## monoclinic Cu₂K₂GeS₄ (space group P2/c)
DFT (r2SCAN) results
stiffness matrix element C44: 27.3 GPa
stiffness matrix element C55: 17.2 GPa
stiffness matrix element C66: 22.1 GPa
stiffness matrix element C15: 5.7 GPa
stiffness matrix element C25: -4.8 GPa
stiffness matrix element C35: -7.6 GPa

## alpha-zirconium phosphate (Zr(HPO₄)₂·H₂O)
r2SCAN+rVV10 results
stiffness matrix element C46: 7.6 GPa

## MgRhIrAl (space group F-43m)
DFT (r2SCAN) results
stiffness matrix element C11: 331 GPa
stiffness matrix element C12: 120 GPa
stiffness matrix element C44: 113 GPa

## orthorhombic Ni₂Ta₂GeSi (space group Pmc2₁)
DFT (r2SCAN) results
stiffness matrix element C11: 327 GPa
stiffness matrix element C12: 195 GPa
stiffness matrix element C13: 184 GPa
stiffness matrix element C22: 349 GPa
stiffness matrix element C23: 125 GPa
stiffness matrix element C33: 364 GPa

## orthorhombic MnCsO₄ (space group Pnma)
DFT (r2SCAN) results
stiffness matrix element C11: 29.7 GPa
stiffness matrix element C12: 13.3 GPa
stiffness matrix element C13: 11.9 GPa
stiffness matrix element C22: 24.0 GPa
stiffness matrix element C23: 7.6 GPa
stiffness matrix element C33: 30.3 GPa

## ScFe2NiC (space group P4/mmm)
DFT (r2SCAN) results
stiffness matrix element C11: 308 GPa
stiffness matrix element C12: 83.3 GPa
stiffness matrix element C13: 82.8 GPa
stiffness matrix element C33: 290 GPa
stiffness matrix element C44: 49.6 GPa
stiffness matrix element C66: 54.8 GPa

## tetragonal Al₄Ir₅Mo (space group P4/mmm)
DFT (r2SCAN) results
stiffness matrix element C11: 489 GPa
stiffness matrix element C12: 142 GPa
stiffness matrix element C13: 188 GPa
stiffness matrix element C33: 399 GPa
stiffness matrix element C44: 171 GPa
stiffness matrix element C66: 150 GPa

## orthorhombic CuAsTe₂ (space group Pnma)
r2SCAN+rVV10 results
stiffness matrix element C44: 13.1 GPa
stiffness matrix element C55: 15.8 GPa
stiffness matrix element C66: 15.2 GPa

## monoclinic C₇H₆CdN₄S₂ (space group P2₁/c)
r2SCAN+rVV10 results
stiffness matrix element C44: 10.5 GPa
stiffness matrix element C55: 13.5 GPa
stiffness matrix element C66: 6.1 GPa
stiffness matrix element C15: -2.3 GPa
stiffness matrix element C25: 3.7 GPa
stiffness matrix element C35: -10.6 GPa

## Mg2Ru5AlP2 (space group P4/mbm)
DFT (r2SCAN) results
stiffness matrix element C11: 283 GPa
stiffness matrix element C12: 128 GPa
stiffness matrix element C13: 127 GPa
stiffness matrix element C33: 364 GPa
stiffness matrix element C44: 102 GPa
stiffness matrix element C66: 95.4 GPa

## La4SbAs2P (space group P2/m)
r2SCAN+rVV10 results
stiffness matrix element C46: 18.3 GPa

## CuMnTeO6 (space group P42nm)
r2SCAN+U results
stiffness matrix element C11: 240 GPa
stiffness matrix element C12: 151 GPa
stiffness matrix element C13: 152 GPa
stiffness matrix element C33: 379 GPa
stiffness matrix element C44: 68.7 GPa
stiffness matrix element C66: 115 GPa

## CoAl2 (space group P4/mmm)
DFT (r2SCAN) results
stiffness matrix element C11: 289 GPa
stiffness matrix element C12: 34.7 GPa
stiffness matrix element C13: 51.0 GPa
stiffness matrix element C33: 371 GPa
stiffness matrix element C44: 58.3 GPa
stiffness matrix element C66: 58.2 GPa

## monoclinic ZrHfSe₆ (space group Pm)
r2SCAN+rVV10 results
stiffness matrix element C11: 102 GPa
stiffness matrix element C12: 19.1 GPa
stiffness matrix element C13: 9.4 GPa
stiffness matrix element C22: 137 GPa
stiffness matrix element C23: 17.0 GPa
stiffness matrix element C33: 50.2 GPa

## hexagonal Ga₅IrY₃ (space group P-62m)
DFT (r2SCAN) results
stiffness matrix element C11: 161 GPa
stiffness matrix element C12: 48.4 GPa
stiffness matrix element C13: 65.5 GPa
stiffness matrix element C33: 186 GPa
stiffness matrix element C44: 82.6 GPa

## orthorhombic Al₄PdRhSr₂ (space group Amm2)
DFT (r2SCAN) results
stiffness matrix element C11: 119 GPa
stiffness matrix element C12: 52.1 GPa
stiffness matrix element C13: 30.4 GPa
stiffness matrix element C22: 143 GPa
stiffness matrix element C23: 23.1 GPa
stiffness matrix element C33: 76.9 GPa

## orthorhombic Zn₅Rb₂Sb₄ (space group Cmcm)
r2SCAN+rVV10 results
stiffness matrix element C44: 15.6 GPa
stiffness matrix element C55: 21.9 GPa
stiffness matrix element C66: 21.8 GPa

## C7H6Cl2N2S (space group P-1)
r2SCAN+rVV10 results
stiffness matrix element C45: 2.8 GPa
stiffness matrix element C46: -0.8 GPa
stiffness matrix element C56: -0.3 GPa

## Na(CH4ON2)Cl·H2O (space group C2)
r2SCAN+rVV10 results
stiffness matrix element C11: 46.0 GPa
stiffness matrix element C12: 14.6 GPa
stiffness matrix element C13: 12.7 GPa
stiffness matrix element C22: 27.6 GPa
stiffness matrix element C23: 14.5 GPa
stiffness matrix element C33: 31.2 GPa

## tetragonal Au₃Ag₂ (space group I4/mmm)
DFT (r2SCAN) results
stiffness matrix element C11: 172 GPa
stiffness matrix element C12: 104 GPa
stiffness matrix element C13: 123 GPa
stiffness matrix element C33: 154 GPa
stiffness matrix element C44: 37.1 GPa
stiffness matrix element C66: 16.1 GPa

## tetragonal ZnMgO₂ (space group I-42d)
DFT (r2SCAN) results
stiffness matrix element C11: 162 GPa
stiffness matrix element C12: 123 GPa
stiffness matrix element C13: 123 GPa
stiffness matrix element C33: 169 GPa
stiffness matrix element C44: 75.8 GPa
stiffness matrix element C66: 75.5 GPa

## orthorhombic Ga₆CuRu₅ (space group Immm)
DFT (r2SCAN) results
stiffness matrix element C11: 344 GPa
stiffness matrix element C12: 154 GPa
stiffness matrix element C13: 131 GPa
stiffness matrix element C22: 304 GPa
stiffness matrix element C23: 156 GPa
stiffness matrix element C33: 337 GPa

## monoclinic C₁₆H₁₄O₆Zn (space group P2₁)
r2SCAN+rVV10 results
stiffness matrix element C11: 21.3 GPa
stiffness matrix element C12: 12.9 GPa
stiffness matrix element C13: 14.2 GPa
stiffness matrix element C22: 33.2 GPa
stiffness matrix element C23: 7.0 GPa
stiffness matrix element C33: 71.4 GPa

## BaMg2InSi (space group I4mm)
DFT (r2SCAN) results
stiffness matrix element C11: 80.3 GPa
stiffness matrix element C12: 26.9 GPa
stiffness matrix element C13: 26.3 GPa
stiffness matrix element C33: 79.6 GPa
stiffness matrix element C44: 44.7 GPa
stiffness matrix element C66: 33.9 GPa